wurtzite-phase Al0.67Sc0.33N(0001) layer between two platinum (111) contacts held at the same potential, 8 cation planes thick, ordered alloy with zigzag chains of the rarer cation, fcc Pt strained to fit the film, abrupt single-domain model, polarized from bottom to top, with one added N atom in the top electrode, one per 55 Å², neutral cell
functional: RPBE on r2SCAN+rVV10 geometries
remark: not checked against measurements
formation energy of the added N (relative to N2 at 0 K, uncorrected): 1.54 eV